Calculated properties

## hexagonal Sc$_{3}$Zn$_{4}$Ge$_{2}$ (P$\bar{6}$2m, #189)
r²SCAN results
energy of formation: -0.62 eV per atom

## TaPtAl (I4mm)
r²SCAN results
unscreened plasma energy of free electrons: 3.66 eV
least unscreened plasma energy over polarisations: 3.61 eV
lowest plasmon: 19.81 eV
interband onset: 0.49 eV
sunlight absorbed by an opaque piece: 45 %
daylight through a 10 nm film: 20 %

## orthorhombic Li$_{5}$AlS$_{4}$ (Pmmn, #59)
r²SCAN results
field gradient Vzz (Al): -0.59 ×10²¹ V/m²
field gradient's asymmetry (Al): 0.70
quadrupole coupling size (Al): 2.10 MHz
highest NQR line (Al): 0.583 MHz

## Mg2Au3 (I4/mmm)
r²SCAN results
permittivity at 633 nm (ε1): -21
permittivity at 633 nm (ε2): 13

## rhombohedral Ba$_{2}$PdAl (R3m, #160)
r2SCAN+rVV10 results
interband ε2 (0.5 eV): 37
interband ε2 (0.75 eV): 28
interband ε2 (1 eV): 31
interband ε2 (1.25 eV): 31
interband ε2 (1.5 eV): 18
interband ε2 (2 eV): 7.9

## LaY5Cu4 (P4/mmm)
r²SCAN results
permittivity at 633 nm (ε1): -6.0
permittivity at 633 nm (ε2): 11

## Li2HfSe3 (C2/m)
r²SCAN results
electron density of states mass: 0.65 m_e
effective density of conduction states at 300 K: 1.3e+19 per cm³
distance to the next conduction band: 0.45 eV
hole mass: 0.67 m_e
hole density of states mass: 1.5 m_e
effective density of valence states at 300 K: 4.5e+19 per cm³

## orthorhombic La$_{8}$Nb$_{7}$O$_{22}$ (Ccc2, #37)
r²SCAN results
mean Bader basin volume (La): 18.2 Å³
mean Bader basin volume (Nb): 11.2 Å³
mean Bader basin volume (O): 12.3 Å³

## cubic BaY$_{2}$O$_{4}$ (Fd$\bar{3}$m, #227)
r2SCAN shifted to the HSE06 gap results
onset of direct absorption at 10 per μm: 5.70 eV
direct absorption at 589 nm: 0.00 per μm
efficiency of an ideal solar cell 0.5 μm thick by direct absorption: 0.0 %

## tetragonal Y$_{5}$PtCu$_{2}$ (I4/mcm, #140)
r²SCAN results
states at the Fermi level per eV per atom of its element (Y 4d): 1.14
states at the Fermi level per eV per atom of its element (Pt 5d): 0.17
states at the Fermi level per eV per atom of its element (Cu 3d): 0.12

## monoclinic Sr$_{2}$AgMoO$_{6}$ (P2$_{1}$/c, #14)
HSE06 results
calculated least direct gap: 1.46 eV

## monoclinic Hf$_{2}$Pd$_{3}$Cu$_{4}$ (C2/m, #12)
r²SCAN results
mean Bader basin volume (Hf): 12.7 Å³
mean Bader basin volume (Pd): 17.6 Å³
mean Bader basin volume (Cu): 13.4 Å³

## monoclinic SrFeCmRuO$_{6}$ (Pc, #7)
r2SCAN+U results
net moment: 0.00 μB per formula unit

## tetragonal HfIn$_{3}$ (I4/mmm, #139)
r²SCAN results
states at the Fermi level: 0.30 per eV per atom

## monoclinic Ba$_{8}$Au$_{5}$ (C2/m, #12)
r²SCAN results
resistivity times mean free path along worst axis: 37.4 ×10⁻¹⁶ Ω m²

## orthorhombic ScZrAg$_{6}$ (Pmm2, #25)
r²SCAN results
unscreened plasma energy of free electrons: 3.72 eV
least unscreened plasma energy over polarisations: 3.22 eV
lowest plasmon: 9.98 eV
plasmonic quality −ε1/ε2 at 633 nm: 0.16
sunlight absorbed by an opaque piece: 42 %
daylight through a 10 nm film: 33 %